| formula | space group | case | functional | remark | result | measured |
|---|---|---|---|---|---|---|
| magnetite (Fe3O4) | Fd-3m | Pb substituting for Fe (4-fold site), 16.7% Pb | OFR2 | - | average DOS within approximately ±0.4 eV of the Fermi level 0.618 states/eV per atom; spin polarisation near the Fermi level -73.45 %; total spin moment per cell 22.35 μB; maximum site-projected spin moment 3.867 μB | - |
| CaYS<sub>2</sub> | R-3m, #166 | Mg incorporated on the Ca sublattice, 1 in 7 | HSE06 | - | average DOS within approximately ±0.4 eV of the Fermi level 0.292 states/eV per atom | - |
| ordered Ba<sub>0.5</sub>Sr<sub>0.5</sub>SO<sub>4</sub> | P-3m1, #164 | Cl incorporated on the O sublattice (1-fold site), 1 in 24 | HSE06 | doubtful: it includes the strain energy of another functional's geometry | substitution energy 3.11 eV | - |
| Ti<sub>5</sub>GaSb<sub>2</sub> | I4/mcm, #140 | neutral Sb-site vacancy, 32-atom cell | r2SCAN+SOC | - | average DOS within approximately ±0.4 eV of the Fermi level 0.883 states/eV per atom | - |
| Co<sub>3</sub>Ga<sub>2</sub>Al<sub>2</sub>(0001) surface | R-3m, #166 | 12.8 Å film | HSE06 | - | average DOS within approximately ±0.2 eV of the Fermi level 0.570 states/eV per atom | - |
| Zr<sub>3</sub>Rh<sub>2</sub>AuAl<sub>3</sub>(10-10) surface | P-62m, #189 | 6.3 Å film | r2SCAN+SOC | - | average DOS within approximately ±0.2 eV of the Fermi level 0.768 states/eV per atom | - |
| beta-MgMoO4 | C2/m | Se substituting for O (site 1 of 5), 1 in 32 | HSE06 | - | a 10.51 Å; b 9.478 Å; c-axis lattice parameter 7.127 Å; mean separation between the doped site and its nearest neighbour (NN) 2.288 Å; change in average atomic volume 5.517 % | - |
| CsBr<sub>2</sub> | C2/m, #12 | - | PET-OMAD-S (machine-learned potential) | - | formation energy from the elements -1.39 eV/atom | - |
| ordered PdGe<sub>0.5</sub>Si<sub>0.5</sub>(110) surface | P4mm, #99 | 14.5 Å film | HISS | doubtful: it includes the strain energy of another functional's geometry | γ<sub>surf</sub> 0.75 J/m² | - |
| Na<sub>3</sub>CuHg<sub>2</sub>Ge<sub>2</sub>S<sub>8</sub> | C2, #5 | - | HSE06 | - | formation energy from the elements -0.61 eV/atom | - |
| CaV4O10 | Pm | Zr substituting for V (site 1 of 4), 1 in 8 | r2SCAN | - | a 4.652 Å; b 3.601 Å; c-axis lattice parameter 11.68 Å; mean separation between the doped site and its nearest neighbour (NN) 1.842 Å; change in average atomic volume 1.754 % | - |
| TiTaPt<sub>2</sub>Al<sub>4</sub> | Pmm2, #25 | neutral Ti-site vacancy, 32-atom cell, from the pure elements | PBEsol | - | E<sub>f</sub> 1.39 eV | - |
| beta-cristobalite silicon(IV) oxide | I-42d, #122 | - | HISS | - | calculated max. energy gap near E<sub>F</sub> 8.551 eV; calculated gap between the highest occupied and lowest unoccupied levels 8.551 eV | SiO2 (phase not stated): band gap 9.0 eV (300 K) |
| Ti<sub>2</sub>AlN(10-10) surface | P6<sub>3</sub>/mmc, #194 | 7.7 Å film | HSE06 | doubtful: it includes the strain energy of another functional's geometry | γ<sub>surf</sub> 2.81 J/m² | - |
| ordered In<sub>0.125</sub>Ga<sub>0.5</sub>Al<sub>0.375</sub>N | Pm, #6 | O incorporated on the N sublattice (site 3 of 8), 1 in 16 | r2SCAN+D3(BJ) | - | substitution energy -0.62 eV | - |
| YCrO<sub>3</sub> (yttrium orthochromite) | Pnma, #62 | (001) facet, 10.4 Å film | r2SCAN | not the ground state | γ<sub>surf</sub> 1.79 J/m² | - |
| Ga3AlAs4 | P-4m2 | - | MS2 | - | calculated max. energy gap near E<sub>F</sub> 1.282 eV; calculated gap between the highest occupied and lowest unoccupied levels 1.282 eV | Ga0.75Al0.25As (alloy, F-43m): band gap 1.81 eV (film, 300 K, direct, reflectivity) |
| Ni<sub>7</sub>GaAs<sub>2</sub> | I4/mmm, #139 | Al incorporated on the As sublattice, 1 in 10 | PBEsol | - | average DOS within approximately ±0.4 eV of the Fermi level 0.590 states/eV per atom | - |
| YMoN<sub>3</sub> | Ama2, #40 | neutral Y self-interstitial, 30-atom cell | HSE06 | - | calculated max. energy gap near E<sub>F</sub> 1.196 eV; calculated gap between the highest occupied and lowest unoccupied levels 0.000 eV | - |
| Nb6C3N | R3 | neutral C vacancy (site 2 of 3), 40-atom cell | HSE06 | - | average DOS within approximately ±0.4 eV of the Fermi level 0.335 states/eV per atom | - |
| In<sub>6</sub>GaAs<sub>7</sub> | Cm, #8 | Te incorporated on the As sublattice (site 3 of 7), 1 in 21 | r2SCAN+SOC | doubtful | substitution energy 0.38 eV | - |
| L12 Au<sub>3</sub>Cu | - | - | r2SCAN+SOC | - | average DOS within approximately ±0.4 eV of the Fermi level 0.295 states/eV per atom | - |
| MgLa2Y | P4mm | (110) surface, 7.8 Å film | MS-B86bl | - | work function 2.90 eV | - |
| V<sub>2</sub>MoSe<sub>6</sub> | C2/m, #12 | - | r2SCAN | doubtful | average DOS within approximately ±0.2 eV of the Fermi level 0.314 states/eV per atom | - |
| K<sub>2</sub>Pt(110) surface | Fm-3m, #225 | 10.6 Å film | r2SCAN | - | γ<sub>surf</sub> 0.28 J/m² | - |
| ordered SiS<sub>0.5</sub>Se<sub>1.5</sub> | Cm, #8 | - | M08-HX | - | calculated max. energy gap near E<sub>F</sub> 5.391 eV; calculated gap between the highest occupied and lowest unoccupied levels 5.391 eV | - |
| TbAg2Si2 | I4/mmm | neutral Tb vacancy, 25-atom cell, from the pure elements | r2SCAN | - | E<sub>f</sub> 4.11 eV | - |
| Rh<sub>5</sub>Cu(101) surface | P4/mmm, #123 | 10.4 Å film | LDA | - | work function 5.04 eV | - |
| Mg5PdAg4 | - | (101) film, about 13 Å thick ({510} on the underlying cubic axes), with Li for the outermost Ag | PBEsol | - | average DOS within approximately ±0.2 eV of the Fermi level 0.333 states/eV per atom | - |
| ScIrO<sub>4</sub>(001) surface | P2<sub>1</sub>/c, #14 | 3.5 Å film | r2SCAN | - | ionisation energy 6.24 eV | - |
| Fe<sub>5</sub>GaAl<sub>2</sub> | I4/mmm, #139 | neutral Ga-site vacancy, 32-atom cell, from the pure elements | r2SCAN | doubtful: it relaxed to a cell whose proportions differ from the given one's by over 8% | E<sub>f</sub> 2.15 eV | - |
| BaV2F6 | P-31m | (11-20) surface, 8.3 Å film | HISS | not the ground state | net magnetization 0.67 μ_B/atom | - |